DFT results

Calculations on AuBiLi₂ in No. 216 (r2SCAN-relaxed structure) with LAK (remark: the lattice has imaginary phonons at 295 K in one or more functionals) yield a ballistic conductance per area (across the (001) plane) of 0.197 ×10¹⁵ S/m², a ballistic conductance per area (across the (110) plane) of 0.183 ×10¹⁵ S/m² and a ballistic conductance per area (across the (111) plane) of 0.181 ×10¹⁵ S/m².

Calculations on dissociative electron ionisation of isolated Ru(CO)(PF₃) (products: Ru(PF₃), CO⁺, 2 e⁻) with B2GP-PLYP-D3(BJ)//ωB97X-D3(BJ) (remark: not checked against measurements; a ground state's spin is unsure) yield a thermochemical threshold energy at 0 K of 16.20 eV.

Calculations on a Zn atom (bonded to 4 O; 3.72 Å from the defect) at an O vacancy holding one H (charge -1; as H on metal; the missing O was bonded to 1 In, 1 Ga and 1 Zn; nearest metals In at 1.7 Å, Ga at 1.8 Å, Zn at 2.1 Å, Zn at 2.8 Å and Ga at 3.1 Å) in amorphous InGaZnO4 (cooled at 3 K/ps) with DFT-r2SCAN (remark: not checked against measurements; a learned potential made the glass; metals trap two of the electrons, and in HSE06 such forms are almost never as stable as charge +1; without the cell's charged background, about 0.2 eV higher per unit of positive charge; with the core hole its sign may differ) yield an initial-state Zn 1s binding-energy shift (relative to its element's mean in the defect-free film) of 0.21 eV and an initial-state Zn 1s binding-energy shift (relative to the same atom without the defect) of 0.06 eV.

With HSE06-D3//r²SCAN+rVV10, we obtain for RuCpEt(CO)2 adsorbed on amorphous SiO2 with 4.1 Si-CH3 per nm² (coverage 0.69 per nm², intact) (remark: not checked against measurements; one small patch, and a learned potential made the glass) an adsorption energy (negative if bound) of -0.70 eV.

Calculations on an Al atom (bonded to 4 O at 1.74 to 1.85 Å; 2.4 Å from the defect's centre; 5.0 Å into the amorphous Al2O3 from the interface) at an O vacancy with added N (charge 0; spin moment 1 μB; 5.3 Å into the amorphous Al2O3 from the interface) in a stack of amorphous Al2O3 on amorphous In3GaZn2O8 with DFT-HSE06 (remark: one small model of the interface) yield an intrinsic-atomic-orbital (IAO) charge of Al (ground state) of 1.34 e.

With LAK on r²SCAN geometries, we obtain for a Zn atom (bonded to 3 O; 1.66 Å from the defect) at an O vacancy (charge 0; the missing O was bonded to 1 In and 4 Zn; nearest metals Zn at 1.7 Å, Zn at 1.7 Å, In at 2.3 Å, Zn at 2.3 Å and Zn at 2.4 Å) in amorphous In-Zn mixed oxide with a molar In-to-Zn ratio of 1:5 (remark: such values missed their lab check; a learned potential made the glass; it may ionize in a larger cell; the sign means little, as η is near 1) a quadrupole coupling C_Q of ⁶⁷Zn of 17.7 MHz.

Calculations on an Al atom inserted into amorphous AlN (net charge +3, mean of the cells) with DD-PBE0 on r²SCAN geometries (remark: not checked against measurements; a learned potential made the glass; a lower path may be missing) yield a barrier to migrate 10 Å from its lowest site of 3.66 eV.

With DFT-r2SCAN, we obtain for an O atom (bonded to 1 Ga and 2 Zn; 3.65 Å from the defect) at interstitial H (charge -1; as a hydroxyl; nearest metals Ga at 2.4 Å, Ga at 2.4 Å, Ga at 2.5 Å, Ga at 2.5 Å and Ga at 2.6 Å) in amorphous Ga-Zn oxide (Ga:Zn = 2:1) (remark: not checked against measurements; a learned potential made the glass; metals trap two of the electrons, and in HSE06 such forms are almost never as stable as charge +1; without the cell's charged background, about 0.2 eV higher per unit of positive charge; with the core hole its sign may differ) an initial-state O 1s binding-energy shift (relative to its element's mean in the defect-free film) of -0.69 eV and an initial-state O 1s binding-energy shift (relative to the same atom without the defect) of 0.00 eV.

With HISS, we obtain for interstitial H near the interfaces of HfO₂ on an interfacial SiO₂ layer on Si(110) (1.7 Å into the amorphous SiO2 from interface 4, the lower (110) face of Si against SiO2, bonded to 1 O at charge +1, bonded to 2 Hf at charge -1) (remark: one site in one model; the H stays a proton, with its electrons on the stack's own atoms; a charge may be bound only by the small cell; its depth differs with its charge; the same calculation in HSE06 missed its lab check) an effective correlation energy U (charge 0) of -1.24 eV.

With optB88-vdW on rev-vdW-DF2 geometries, we obtain for an ordered monolayer of the alcohol C12H26O (R-OH → RO* + H*, R = dodecyl, H* on a surface anion) on pristine (001) facet of monoclinic-phase HfO₂ (2.53 molecules per square nanometre, with 2 in the computational cell) (remark: not checked against measurements; includes a rearrangement of the surface) a reaction energy per molecule (from the uncoated surface and the gas, negative if favourable) of -3.47 eV.

Calculations on B on Ga's site in wurtzite GaN in P63mc (neutral, 1e20 defects/cm³) with HSE06 (partly with r²SCAN force constants) + T-matrix and Boltzmann transport (remark: the same calculation in r2SCAN missed its lab check; from a small supercell, whose images affect the defect strongly) yield a lattice thermal conductivity at 300 K (perpendicular to c) of 160 W/(m K) and a lattice thermal conductivity at 300 K (along c) of 153 W/(m K).

With RPBE//r²SCAN+rVV10, we obtain for the etch step (*Si)2(*SiH)SiF + F(g) → (*Si)2SiF2 + *SiH• (F• breaking the Si-Si dimer bond) on Si(100)(2×1)-H, one H atop each dimer atom (1.18 nm² slab cell) (remark: not checked against measurements) a reaction energy (from the separated reactants to the product) of -3.58 eV.

Calculations on the reaction Mo((CH3)3CN)2(N(CH3)2)2* → Mo((CH3)3CN)2(CH3NCH2)(N(CH3)2)* + H* on Mo(110) precovered with 4.6 H per nm² (1.75 nm² cell) with harmonic transition-state theory on RPBE//rev-vdW-DF2 (remark: may be too fast, as any rise to the separated fragments isn't counted) yield a log10 of the forward rate constant in s⁻¹ (200 °C) of 9.7, a log10 of the forward rate constant in s⁻¹ (300 °C) of 10.3, a log10 of the forward rate constant in s⁻¹ (400 °C) of 10.7 and a log10 of the reaction probability per collision from the gas (300 °C, if the layer doesn't block it) of -10.6.

With PBE0-D3(BJ)//ωB97X-D3(BJ), we obtain for the ion-pair process e⁻ + ScCl₃(C₂H₄) → [ScCl₃]⁻ + [C₂H₄]⁺ + e⁻ (gas phase) (remark: not checked against measurements) a thermochemical threshold energy at 0 K of 9.18 eV.

Calculations on the gas-phase dissociation MgCl(NHtBu) → MgCl + NHtBu with r²SCAN-D4//ωB97X-D3(BJ) (remark: not checked against measurements) yield a bond dissociation energy at 0 K of 3.05 eV.

With RPBE on rescaled rev-vdW-DF2 geometries, we obtain for the Al-terminated (001) surface of θ-CuAl₂ with one first-layer Al atom replaced by Ga (remark: the same calculation in rev-vdW-DF2 missed its lab check on pure metals; run without spin, though it may be magnetic) a substitution energy (Ga taken from gaseous GaH3 minus 3/2 H2, Al returned to solid Al) of -1.34 eV and a segregation energy (from the like site 4.7 Å deep, negative if this site is favored) of -0.37 eV.

Calculations on the gas-phase reaction Zr(NMe2)(OMe)3 → Zr(OMe)3 + NMe2 with ωB97M-V//PBE0-D3(BJ) (remark: not checked against measurements) yield a bond dissociation enthalpy at 298 K of 351.2 kJ/mol, a Gibbs energy of reaction at 298 K and 1 bar of 296 kJ/mol, a Gibbs energy of reaction at 500 K and 1 bar of 256 kJ/mol and a Gibbs energy of reaction at 700 K and 1 bar of 217 kJ/mol.

With transition-state theory on ωB97M-V//r²SCAN+rVV10 with a CCSD(T) cluster correction, we obtain for the etch step (*Si)GeF3 + HF(g) → *SiH + GeF4(g) (HF breaking the last Ge-Si back bond; once the site has reacted with 2 HF) on Si0.5Ge0.5(100)-(2×1), with one H on each dimer atom (at a site where one Ge atom starts bonded to F at 1.72, F at 1.74, F at 1.74, Si at 2.39 Å, 1.22 nm² cell) (remark: r2SCAN+rVV10 missed its lab check on barriers; a lower path may exist; one random arrangement of the alloy) a log10 of the rate of crossing the barrier in s⁻¹ (from the gas at 1 Torr, per free site, 25 °C) of -30.8, a log10 of the rate of crossing the barrier in s⁻¹ (from the gas at 1 Torr, per free site, 250 °C) of -16.5, a log10 of the rate of crossing the barrier in s⁻¹ (from the gas at 1 Torr, per free site, 600 °C) of -8.7, a log10 of the rate constant of crossing the barrier in s⁻¹ (from the adsorbed state, 25 °C) of -26.4, a log10 of the rate constant of crossing the barrier in s⁻¹ (from the adsorbed state, 250 °C) of -9.9 and a log10 of the rate constant of crossing the barrier in s⁻¹ (from the adsorbed state, 600 °C) of -1.1.

Calculations on the dissociation of adsorbed Ti(CH₃)Cl into adsorbed TiCl and CH₃ on Si-terminated C49 TiSi₂(021) (lattice parameters a < c < b) with harmonic transition-state theory on r²SCAN+rVV10//rev-vdW-DF2 (remark: the same calculation in rev-vdW-DF2 missed its lab check on barriers; the barrier may be too low, as DFT didn't follow the whole path) yield a log10 of the forward rate constant in s⁻¹ (200 °C) of 10.7, a log10 of the forward rate constant in s⁻¹ (300 °C) of 11.0, a log10 of the forward rate constant in s⁻¹ (400 °C) of 11.2 and a log10 of the backward rate constant in s⁻¹ (300 °C, per site at unit coverages) of 4.2.

With scalar-relativistic r²SCAN, we obtain for the gallium–lead neutral-atom pair in isolation (lowest electronic state found, relative to the separated-atom limit) (remark: not checked against measurements) an interaction energy (0.35 Å apart) of 8813.6 eV, an interaction energy (0.4 Å apart) of 6072.7 eV, an interaction energy (0.45 Å apart) of 4298.9 eV, an interaction energy (0.5 Å apart) of 3075.4 eV, an interaction energy (0.6 Å apart) of 1624.4 eV and an interaction energy (0.7 Å apart) of 921.8 eV.

With ωB97M-V//ωB97X-D3(BJ), we obtain for the reaction HfH₂Cl⁺(g) → HfHCl(g) + H⁺(g) (remark: not checked against measurements; spin-contaminated) a dissociation energy at 0 K of 9.14 eV.

Calculations on YRu2Si2 in I4/mmm with TASK (remark: not checked against measurements) yield a Fermi surface area summed over both spins of 22.7 Å⁻², a mean Fermi velocity of 6.35 ×10⁵ m/s and a density of states at the Fermi level of 0.384 states/(eV atom).

With DFT-r2SCAN, we obtain for a Ga dangling bond (backed by two As and one O) near the interface of Al2O3 on Ga-terminated GaAs(001) (0.8 Å into the GaAs from interface 1, the upper cation-terminated (001) face of GaAs against Al2O3, total charge 0, reaction: Ga-H + H′2 → Ga-H′ + HH′) (remark: one path at one site in one model; the start was held apart, and is no minimum; not checked against measurements) an energy of the initial state relative to the neutral passivated site alone and H2 in the gas of 1.67 eV.

With DFT-r2SCAN, we obtain for Si at the Sc position (Si(Sc)) in L12 Al₃Sc (remark: not checked against measurements) a relaxation volume of -1.2 Å³, a slope of the formation energy with tensile biaxial strain in the (001) plane of 11 meV/% and a slope of the formation energy with tensile strain under uniaxial stress along [100] of 5 meV/%.